transition-state theory on rev-vdW-DF2//r2SCAN+rVV10 gives the reaction Hf(MeCp)2Me(OMe) → C14H19HfO* + H* (by C-H scission; Hf(MeCp)2Me(OMe) = methoxo(methyl)bis(methylcyclopentadienyl)hafnium) at a full inhibitor layer of aniline (bound by aniline → C6H6N* + ½ H2; 1.9 per nm²) on bare ruthenium(0001) (1.57 nm² cell, gas at 10 Pa) (remark: not checked against measurements; with estimated vibrations) an Arrhenius activation energy E_a with the adsorbed state as initial state, T = 250 °C of 0.40 eV, a log10 of the forward rate constant from the adsorbed state (s⁻¹) at 250 °C of 6.6, a log10 k_r (reverse reaction, k_r in s⁻¹) at 250 °C of 5.7 and a log10 of the reactive sticking probability at 250 °C of -4.5.

transition-state theory on HSE06-D3(BJ)//r2SCAN+rVV10 gives the reaction O-H* + Ru(tmm)(CO)3 → O-Ru(CO)3(tmm·H)* (Ru(tmm)(CO)3 = tricarbonyl(trimethylenemethane)ruthenium) at a full inhibitor layer of 3-hexyne (bound by hexyne + H* → C6H11*; 2.5 per nm²) on amorphous HfO2 surface with an OH density of 6.7 nm⁻² (1.19 nm² cell, gas at 10 Pa) (remark: not checked against measurements; one patch of a glass that a learned potential made; with estimated vibrations) an Arrhenius activation energy E_a with the adsorbed state as initial state, T = 250 °C of 2.86 eV, a log10 of the forward rate constant from the adsorbed state (s⁻¹) at 250 °C of -15.7, a log10 k_r (reverse reaction, k_r in s⁻¹) at 250 °C of 0.6 and a log10 of the one-way (forward) rate per site in s⁻¹ at 250 °C, with no reverse reaction of -24.4.

transition-state theory on optB88-vdW//r2SCAN+rVV10 predicts that the reaction Ru(tmm)(CO)3 → C7H5O3Ru* + H* (by C-H scission; Ru(tmm)(CO)3 = tricarbonyl(trimethylenemethane)ruthenium) at a full inhibitor layer of (dimethylamino)trimethylsilane (bound by SiMe3(NMe2) → SiC5H14N* + ½ H2; 2.0 per nm²), less one molecule per cell, on bare cobalt(0001) (1.47 nm² cell, gas at 10 Pa) (remark: not checked against measurements; an unconfirmed saddle; with estimated vibrations) has an Arrhenius activation energy E_a with the adsorbed state as initial state, T = 250 °C of 0.62 eV, a log10 of the forward rate constant from the adsorbed state (s⁻¹) at 250 °C of 6.9 and a log10 of the reactive sticking probability at 250 °C of 0.0.

transition-state theory on r2SCAN+rVV10 gives the reaction OH* + EtSH → SEt* + H2O (EtSH = ethanethiol) on amorphous SiO2 surface with an OH density of 4.1 nm⁻² (1.45 nm² cell, gas at 10 Pa) (remark: this method missed its lab check on sticking probabilities; one patch of a glass that a learned potential made; the slab has a lower form) an Arrhenius activation energy E_a with the adsorbed state as initial state, T = 250 °C of 1.77 eV, a base-10 logarithm of the Arrhenius A factor for reaction from the adsorbed precursor state in s⁻¹ at 250 °C of 11.4, a log10 of the forward rate constant from the adsorbed state (s⁻¹) at 250 °C of -5.6, a log10 k_r (reverse reaction, k_r in s⁻¹) at 250 °C of 6.2 and a log10 of the reactive sticking probability at 250 °C of -15.1.

transition-state theory on r2SCAN+rVV10 predicts that the reaction Si2H6 → SiH2(SiH3)* + H* (opening one of the surface's Si-Ge bonds) on hydrogen-passivated Si0.5Ge0.5(100)-(2×1) surface with a single H on every dimer atom (1.22 nm² cell, gas at 10 Pa) (remark: this method missed its lab check on sticking probabilities; one random arrangement of the alloy; with estimated vibrations) has an Arrhenius activation energy E_a with the adsorbed state as initial state, T = 250 °C of 2.02 eV, a base-10 logarithm of the Arrhenius A factor for reaction from the adsorbed precursor state in s⁻¹ at 250 °C of 12.8, a log10 of the forward rate constant from the adsorbed state (s⁻¹) at 250 °C of -6.6, a log10 k_r (reverse reaction, k_r in s⁻¹) at 250 °C of -7.1 and a log10 of the reactive sticking probability at 250 °C of -19.8.

transition-state theory on rev-vdW-DF2//r2SCAN+rVV10 gives the reaction Ru(tmm)(CO)3 → Ru(tmm)(CO)2* + CO* (Ru(tmm)(CO)3 = tricarbonyl(trimethylenemethane)ruthenium) at a full inhibitor layer of trimethoxy(propyl)silane (bound by Si(nPr)(OMe)3 → SiC5H13O2* + CH3O*; 1.3 per nm²) on bare C54-TiSi2(001) (1.57 nm² cell, gas at 10 Pa) (remark: not checked against measurements; from a constrained structure, not a true saddle; the inhibitors move aside, over an unknown barrier; the slab has a lower form; the top may be a constrained point on the way into the layer; with estimated vibrations) an Arrhenius activation energy E_a with the adsorbed state as initial state, T = 250 °C of 0.31 eV, a log10 of the forward rate constant from the adsorbed state (s⁻¹) at 250 °C of 10.5, a log10 k_r (reverse reaction, k_r in s⁻¹) at 250 °C of 5.3 and a log10 of the one-way (forward) rate per site in s⁻¹ at 250 °C, with no reverse reaction of 0.8.

transition-state theory on optB88-vdW//r2SCAN+rVV10 gives the reaction MoCl5 → MoCl4* + Cl* at a full inhibitor layer of (dimethylamino)trimethylsilane (bound by SiMe3(NMe2) + H* → SiC3H9* + C2H7N; 2.5 per nm²) on OH-terminated disordered RuO2 layer on Ru(0001) at 3.8 OH/nm², modelling native ruthenium oxide (1.57 nm² cell, gas at 10 Pa) (remark: not checked against measurements; its electronic state is in doubt; one patch of a glass that a learned potential made; the top may be a constrained point on the way into the layer; with estimated vibrations) an Arrhenius activation energy E_a with the adsorbed state as initial state, T = 400 °C of 1.06 eV, a log10 of the forward rate constant from the adsorbed state (s⁻¹) at 400 °C of 3.1, a log10 k_r (reverse reaction, k_r in s⁻¹) at 400 °C of 7.7 and a log10 of the one-way (forward) rate per site in s⁻¹ at 400 °C, with no reverse reaction of -4.6.

transition-state theory on HSE06-D3(BJ)//r2SCAN+rVV10 predicts that the reaction O-H* + MoO2Cl2 → O-MoO2Cl* + HCl at a full inhibitor layer of pyridine (bound by pyridine → pyridine*; 0.9 per nm²) on amorphous Al2O3 surface with an OH density of 7.2 nm⁻² (1.11 nm² cell, gas at 10 Pa) (remark: not checked against measurements; one patch of a glass that a learned potential made; the slab has a lower form; with estimated vibrations) has an Arrhenius activation energy E_a with the adsorbed state as initial state, T = 400 °C of 0.85 eV, a log10 of the forward rate constant from the adsorbed state (s⁻¹) at 400 °C of 6.8 and a log10 of the reactive sticking probability at 400 °C of 0.0.

transition-state theory on optB88-vdW//r2SCAN+rVV10 predicts that the reaction [C4H7O]* + MoCl5 → Cl* + [C4H7O]MoCl4* at a full inhibitor layer of butanal (bound by butanal → C4H7O* + ½ H2; 5.6 per nm²) on clean (100)-oriented TiN surface (1.78 nm² cell, gas at 10 Pa) (remark: not checked against measurements; each molecule is taken to wait as the bound ion; from a constrained structure, not a true saddle; the adsorbed precursor is ionized, so this holds only at about one per cell; the top may be a constrained point on the way into the layer; with estimated vibrations) has an Arrhenius activation energy E_a with the adsorbed state as initial state, T = 400 °C of 1.64 eV and a log10 of the forward rate constant from the adsorbed state (s⁻¹) at 400 °C of -0.1.

transition-state theory on HSE06-D3(BJ)//r2SCAN+rVV10 predicts that the reaction AsH3 → AsH2* + H* (opening one of the surface's Si-Si bonds) on H-capped silicon (100)-(2×1) surface, one H on each atom of the dimers (1.18 nm² cell, gas at 10 Pa) (remark: r2SCAN+rVV10 missed its lab check on sticking probabilities) has an Arrhenius activation energy E_a with the adsorbed state as initial state, T = 250 °C of 1.68 eV, a log10 of the forward rate constant from the adsorbed state (s⁻¹) at 250 °C of -4.4, a log10 k_r (reverse reaction, k_r in s⁻¹) at 250 °C of -6.0 and a log10 of the reactive sticking probability at 250 °C of -16.8.

transition-state theory on optB88-vdW//r2SCAN+rVV10 gives the reaction C2H5O* + H2O → EtOH + OH* at a full inhibitor layer of ethanol (bound by EtOH → C2H5O* + ½ H2; 4.7 per nm²) on bare copper(111) (1.48 nm² cell, gas at 10 Pa) (remark: r2SCAN+rVV10 missed its lab check on layers' densities and losses; includes a rearrangement of the surface) an Arrhenius activation energy E_a with the adsorbed state as initial state, T = 250 °C of 0.26 eV and a log10 of the forward rate constant from the adsorbed state (s⁻¹) at 250 °C of 11.2.

transition-state theory on rev-vdW-DF2//r2SCAN+rVV10 predicts that the reaction O-H* + MoCl5 → O-MoCl4* + HCl at a full inhibitor layer of ethanol (bound by EtOH + OH* → C2H5O* + H2O; 3.4 per nm²), less one molecule per cell, on amorphous MoO3 with 4.1 OH per nm² (a model of molybdenum's native oxide) (1.46 nm² cell, gas at 10 Pa) (remark: not checked against measurements; a structure isn't fully relaxed; from a constrained structure, not a true saddle; its electronic state is in doubt; one patch of a glass that a learned potential made; the top may be a constrained point on the way into the layer; with estimated vibrations) has an Arrhenius activation energy E_a with the adsorbed state as initial state, T = 400 °C of 0.58 eV, a log10 of the forward rate constant from the adsorbed state (s⁻¹) at 400 °C of 9.6 and a log10 of the reactive sticking probability at 400 °C of -0.2.

transition-state theory on optB88-vdW//r2SCAN+rVV10 predicts that the reaction EtI → C2H5* + I* (EtI = iodoethane) on bare tungsten(110) (1.13 nm² cell, gas at 10 Pa) (remark: r2SCAN+rVV10 missed its lab check on sticking probabilities; with estimated vibrations) has an Arrhenius activation energy E_a with the adsorbed state as initial state, T = 250 °C of 0.16 eV, a log10 of the forward rate constant from the adsorbed state (s⁻¹) at 250 °C of 12.1, a log10 k_r (reverse reaction, k_r in s⁻¹) at 250 °C of -5.0 and a log10 of the reactive sticking probability at 250 °C of 0.0.

transition-state theory on r2SCAN+rVV10 predicts that the reaction Mo(CO)6 → Mo(CO)5* + CO* at a full inhibitor layer of hexanethiol (bound by HexSH → C6H13* + S* + ½ H2; 2.6 per nm²) on bare molybdenum(110) (1.54 nm² cell, gas at 10 Pa) (remark: not checked against measurements; from a constrained structure, not a true saddle; other bonds change too; the inhibitors move aside, over an unknown barrier; the top may be a constrained point on the way into the layer; with estimated vibrations) has an Arrhenius activation energy E_a with the adsorbed state as initial state, T = 250 °C of 0.53 eV, a base-10 logarithm of the Arrhenius A factor for reaction from the adsorbed precursor state in s⁻¹ at 250 °C of 10.8, a log10 of the forward rate constant from the adsorbed state (s⁻¹) at 250 °C of 5.7, a log10 k_r (reverse reaction, k_r in s⁻¹) at 250 °C of -1.6 and a log10 of the one-way (forward) rate per site in s⁻¹ at 250 °C, with no reverse reaction of -1.8.

transition-state theory on r2SCAN+rVV10 predicts that the reaction N-H* + Ru(tmm)(CO)3 → N-Ru(CO)3(tmm·H)* (Ru(tmm)(CO)3 = tricarbonyl(trimethylenemethane)ruthenium) at a full inhibitor layer of 2,2,6,6-tetramethyl-3,5-heptanedione (enol) (bound by Hthd + NH2* → C11H19O2* + NH3; 1.7 per nm²), less one molecule per cell, on a-Si3N4 with 4.3 NH2/nm² and 4.3 NH/nm² (1.16 nm² cell, gas at 10 Pa) (remark: not checked against measurements; from a constrained structure, not a true saddle; its edge-sharing tetrahedra may be unusually reactive; one patch of a glass that a learned potential made; the reference layer relaxed to a lower form; the slab has a lower form; the true top may be higher; with estimated vibrations) has an Arrhenius activation energy E_a with the adsorbed state as initial state, T = 250 °C of 1.14 eV, a base-10 logarithm of the Arrhenius A factor for reaction from the adsorbed precursor state in s⁻¹ at 250 °C of 13.2, a log10 of the forward rate constant from the adsorbed state (s⁻¹) at 250 °C of 2.2, a log10 k_r (reverse reaction, k_r in s⁻¹) at 250 °C of 7.6 and a log10 of the one-way (forward) rate per site in s⁻¹ at 250 °C, with no reverse reaction of -4.8.

transition-state theory on optB88-vdW//r2SCAN+rVV10 predicts that the reaction HfCl4 → HfCl3* + Cl* on wurtzite-type CoO(0001) surface with a bridging OH coverage of 5.7 nm⁻² (model of the native oxide of Co) (1.40 nm² cell, gas at 10 Pa) (remark: r2SCAN+rVV10 missed its lab check on sticking probabilities; includes a rearrangement of the surface; this method nearly closes the oxide's gap) has an Arrhenius activation energy E_a with the adsorbed state as initial state, T = 250 °C of 0.32 eV and a log10 of the forward rate constant from the adsorbed state (s⁻¹) at 250 °C of 9.2.

transition-state theory on HSE06-D3(BJ)//r2SCAN+rVV10 predicts that the reaction N-H* + Si(nPr)(OMe)3 → N-Si(nPr)(OMe)2* + MeOH (Si(nPr)(OMe)3 = trimethoxy(propyl)silane) on AlN(0001) surface terminated by NH2 on three quarters of the top Al and by NH3 on the remaining quarter (1.00 nm² cell, gas at 10 Pa) (remark: r2SCAN+rVV10 missed its lab check on sticking probabilities; a higher saddle may lie on the way; the polar slab has an unscreened field) has an Arrhenius activation energy E_a with the adsorbed state as initial state, T = 250 °C of 1.59 eV, a log10 of the forward rate constant from the adsorbed state (s⁻¹) at 250 °C of -5.7, a log10 k_r (reverse reaction, k_r in s⁻¹) at 250 °C of 6.4 and a log10 of the reactive sticking probability at 250 °C of -17.2.

transition-state theory on HSE06-D3(BJ)//r2SCAN+rVV10 predicts that the reaction Ru(tmm)(CO)3 → Ru(tmm)(CO)2* + CO (Ru(tmm)(CO)3 = tricarbonyl(trimethylenemethane)ruthenium) at a full inhibitor layer of trimethoxy(propyl)silane (bound by Si(nPr)(OMe)3 + H* → SiC5H13O2* + CH4O; 2.3 per nm²), less one molecule per cell, on hydroxylated monoclinic ZrO2(-111) with 4.5 bridging OH nm⁻² (1.33 nm² cell, gas at 10 Pa) (remark: not checked against measurements; with estimated vibrations) has an Arrhenius activation energy E_a with the adsorbed state as initial state, T = 250 °C of 1.93 eV, a log10 of the forward rate constant from the adsorbed state (s⁻¹) at 250 °C of -5.5 and a log10 of the reactive sticking probability at 250 °C of -11.8.

transition-state theory on HSE06-D3(BJ)//r2SCAN+rVV10 predicts that the reaction [C4H12NSi]H* + Hf(NMe2)4 → [C4H12NSi]Hf(NMe2)3* + HNMe2 (Hf(NMe2)4 = tetrakis(dimethylamido)hafnium) at a full inhibitor layer of bis(dimethylamino)dimethylsilane (bound by SiMe2(NMe2)2 + 2 H* → SiC4H13N* + C2H7N; 2.0 per nm²) on amorphous WO3, OH coverage 4.1 nm⁻² (native WOx model) (1.46 nm² cell, gas at 10 Pa) (remark: not checked against measurements; a structure isn't fully relaxed; from a constrained structure, not a true saddle; one patch of a glass that a learned potential made; the reference layer relaxed to a lower form; with estimated vibrations) has an Arrhenius activation energy E_a with the adsorbed state as initial state, T = 250 °C of 1.71 eV and a log10 of the forward rate constant from the adsorbed state (s⁻¹) at 250 °C of -6.9.

transition-state theory on optB88-vdW//r2SCAN+rVV10 predicts that the reaction O-H* + HfCl4 → O-HfCl3* + HCl at a full inhibitor layer of acetylacetone (enol) (bound by Hacac + OH* → C5H7O2* + H2O; 2.8 per nm²) on Cu2O(100) surface bearing 5.6 bridging OH groups per nm², representing the native oxide of copper (1.43 nm² cell, gas at 10 Pa) (remark: not checked against measurements; with estimated vibrations) has an Arrhenius activation energy E_a with the adsorbed state as initial state, T = 250 °C of 1.00 eV, a log10 of the forward rate constant from the adsorbed state (s⁻¹) at 250 °C of 2.4, a log10 k_r (reverse reaction, k_r in s⁻¹) at 250 °C of 11.2 and a log10 of the reactive sticking probability at 250 °C of -10.8.

transition-state theory on r2SCAN+rVV10 gives the reaction [C2H3O2]* + Hf(NMe2)4 → NMe2* + [C2H3O2]Hf(NMe2)3* (Hf(NMe2)4 = tetrakis(dimethylamido)hafnium) at a full inhibitor layer of acetic acid (bound by AcOH + OH* → C2H3O2* + H2O; 4.1 per nm²) on amorphous TiO2 surface with an OH density of 4.1 nm⁻² (1.46 nm² cell, gas at 10 Pa) (remark: not checked against measurements; a higher saddle may lie on the way; an unconfirmed saddle; one patch of a glass that a learned potential made; with estimated vibrations) an Arrhenius activation energy E_a with the adsorbed state as initial state, T = 250 °C of 0.65 eV, a base-10 logarithm of the Arrhenius A factor for reaction from the adsorbed precursor state in s⁻¹ at 250 °C of 13.1, a log10 of the forward rate constant from the adsorbed state (s⁻¹) at 250 °C of 6.9 and a log10 of the one-way (forward) rate per site in s⁻¹ at 250 °C, with no reverse reaction of -2.8.

transition-state theory on rev-vdW-DF2//r2SCAN+rVV10 gives the reaction MoCl5 → MoCl4* + Cl* at a full inhibitor layer of (dimethylamino)trimethylsilane (bound by SiMe3(NMe2) + H* → SiC3H9* + C2H7N; 3.9 per nm²), less one molecule per cell, on amorphous Ta2O5 surface with an OH density of 4.7 nm⁻² (1.27 nm² cell, gas at 10 Pa) (remark: not checked against measurements; a higher saddle may lie on the way; an unconfirmed saddle; one patch of a glass that a learned potential made; the slab has a lower form; with estimated vibrations) an Arrhenius activation energy E_a with the adsorbed state as initial state, T = 400 °C of 0.81 eV, a log10 of the forward rate constant from the adsorbed state (s⁻¹) at 400 °C of 6.8 and a log10 of the one-way (forward) rate per site in s⁻¹ at 400 °C, with no reverse reaction of -3.5.